Simulation summary

[binary-encounter-Bethe (BEB) theory on G0W0 levels//ωB97X-D3(BJ)] gaseous Ru(OH)2, name: dihydroxoruthenium (remark: not checked against measurements): total cross section for ionization by electron impact at 10 eV = 0.127 Å², total cross section for ionization by electron impact at 12 eV = 0.650 Å², total cross section for ionization by electron impact at 15 eV = 2.00 Å², total cross section for ionization by electron impact at 20 eV = 4.20 Å², total cross section for ionization by electron impact at 30 eV = 7.10 Å², total cross section for ionization by electron impact at 50 eV = 9.60 Å²
[binary-encounter-Bethe (BEB) theory on G0W0 levels//ωB97X-D3(BJ)] gaseous ZrCpBr3, name: tribromo(cyclopentadienyl)zirconium (remark: not checked against measurements): total cross section for ionization by electron impact at 10 eV = 0.113 Å², total cross section for ionization by electron impact at 12 eV = 1.82 Å², total cross section for ionization by electron impact at 15 eV = 6.31 Å², total cross section for ionization by electron impact at 20 eV = 13.2 Å², total cross section for ionization by electron impact at 30 eV = 21.9 Å², total cross section for ionization by electron impact at 50 eV = 28.1 Å²
[binary-encounter-Bethe (BEB) theory on G0W0 levels//ωB97X-D3(BJ)] gaseous FeI(CO), name: carbonyliodoiron (remark: not checked against measurements): total cross section for ionization by electron impact at 10 eV = 0.404 Å², total cross section for ionization by electron impact at 12 eV = 1.47 Å², total cross section for ionization by electron impact at 15 eV = 3.09 Å², total cross section for ionization by electron impact at 20 eV = 5.38 Å², total cross section for ionization by electron impact at 30 eV = 8.75 Å², total cross section for ionization by electron impact at 50 eV = 11.4 Å²
[binary-encounter-Bethe (BEB) theory on G0W0 levels//ωB97X-D3(BJ)] gaseous C6H5I, name: iodobenzene (remark: not checked against measurements): total cross section for ionization by electron impact at 10 eV = 0.364 Å², total cross section for ionization by electron impact at 12 eV = 1.73 Å², total cross section for ionization by electron impact at 15 eV = 4.26 Å², total cross section for ionization by electron impact at 20 eV = 8.51 Å², total cross section for ionization by electron impact at 30 eV = 14.3 Å², total cross section for ionization by electron impact at 50 eV = 18.6 Å²